Calculations on Ni4Si3Ge (Pm) (-2.25% biaxial strain in the (010) plane) with PBE yield an a-axis length of 5.132 Å, a unit-cell edge length b of 3.476 Å, a c of 5.564 Å, a theoretical density of 6.552 g/cm³, a mean NN distance of 2.294 Å and a shortest Si–neighbor distance in the first coordination shell of 2.272 Å.
Calculations on TiZnLi<sub>2</sub>H<sub>8</sub> (#2) (+3% axial strain in the [001] direction) with PBE (remark: doubtful) yield an effective mass of electrons of 1.45 m_0.
Calculations on Ba2OSe (P3m1) with HSE06 yield a theoretical E<sub>g</sub>^dir of 3.090 eV.
Calculations on TiSiN2O (Cc) with PBE (remark: doubtful) yield a direction-averaged hole mass m<sub>h</sub> (harmonic mean) of 2.277 m_0.
Calculations on GeSn<sub>5</sub> (#156) (-4.5% axial strain in the [0001] direction) with LAK yield a density of electronic states g(E) within roughly 0.2 eV on either side of the Fermi level of 0.067 states/eV per atom.
Calculations on Pa<sub>3</sub>Sb<sub>4</sub> (#220) (-1% axial strain in the [110] direction) with PBEsol yield a mean atomic volume of 26.1 Å³ per atom.
With PBE, we obtain for PbAuNd (#186) a magnetization M of 1.17 μ_B/atom.
Calculations on CrMg<sub>2</sub>P<sub>2</sub>O<sub>9</sub> (#45) with PBE+U yield a mean atomic volume of 13.3 Å³ per atom.